First-principles data

Crystal; System; Functional; Remark; Adsorption energy (negative if bound) [eV]
H2O2 on the (101) surface of α-cristobalite SiO2 carrying 4.9 Si–CH3 groups per nm²; coverage 0.61 per nm², intact; r2SCAN+rVV10; not checked against measurements; -0.49